Simulation summary

We ran r2SCAN on ScY7 [No. 225] and found that its shear modulus μ is 24.3 GPa, its elastic modulus (E) is 60.0 GPa, its Poisson ratio (ν) is 0.24, its volumetric mass density is 4.22 g/cc, its bulk modulus is 38.1 GPa and its universal anisotropy is 1.3.

When ZnTa2O6 [P42/mnm] is calculated with r2SCAN, the shear modulus μ is 90.6 GPa, the elastic modulus (E) is 237 GPa, the Poisson ratio (ν) is 0.31, the volumetric mass density is 8.42 g/cc, the bulk modulus is 204 GPa and the universal anisotropy is 1.1.

When HfCuKF7 [No. 63] is calculated with r2SCAN, the net magnetic moment μ is 0.0 μB/atom.

When ZnMg3Ca2 [No. 166] is calculated with r2SCAN, the nearest-neighbour bond length d(Mg–Zn) is 3.01 Å and the nearest-neighbour bond length d(Ca–Mg) is 3.50 Å.

We ran r2SCAN on In6AuCa [No. 123] and found that its worst-axis ρ0λ is 23.4 ×10⁻¹⁶ Ω m².

We ran r2SCAN+U on TlNiB2O6 [No. 148] and found that its volume is 10 A^3/atom.

When Tb5C2Br9 [No. 14] is calculated with r2SCAN+rVV10, the conduction-band effective mass at 17° from the normal to the (001) plane is 2.9 m₀ and the electron effective mass along a direction 17° from [100] is 19 m₀.

When MnCd2Tl3F9 [No. 164] is calculated with r2SCAN+U, the number of 6s electrons per thallium atom in filled states is 1.9, the normalized first moment of the occupied Tl 6s projected density of states about the VBM is -3.82 eV, the number of 6p electrons per thallium atom in filled states is 0.4, the normalized first moment of the occupied Tl 6p projected density of states about the VBM is -4.43 eV, the number of 4d electrons per cadmium atom in filled states is 9.9 and the normalized first moment of the occupied Cd 4d projected density of states about the VBM is -7.10 eV.

We ran r2SCAN+rVV10 on Bi2AgLa [No. 129] and found that its Drude plasma energy ħΩ_p is 4.46 eV, its square root of the mean-square Fermi velocity is 7.52 ×10⁵ m/s, its product of electrical resistivity ρ and carrier mean free path λ is 23.7 ×10⁻¹⁶ Ω m², its lowest Drude plasma frequency is 1.63 eV, its plasma frequency along the direction where it is highest is 5.33 eV and its ρ0λ along the best axis is 17.4 ×10⁻¹⁶ Ω m².

We ran r2SCAN+rVV10 on Bi4Cu2YLa [No. 99] and found that its average Bader charge of La is 1.44 e, its average Bader charge of Y is 1.65 e, its average Bader charge of Cu is -0.22 e and its average Bader charge of Bi is -0.66 e.

We ran r2SCAN+rVV10 on NpAc2K3Te6 [No. 12] and found that its average Bader charge of K is 0.80 e, its average Bader charge of Ac is 1.91 e, its average Bader charge of Np is 1.71 e and its average Bader charge of Te is -1.32 e.

When ErDyO2S [No. 156] is calculated with r2SCAN shifted to the HSE06 gap, the long-wavelength index of refraction is 2.16, the high-frequency relative permittivity is 4.66, the 589 nm refractive index is 2.21, the long-wavelength birefringence is 0.001, the birefringence (λ = 589 nm) is 0.000 and the Abbe number Vd is 31.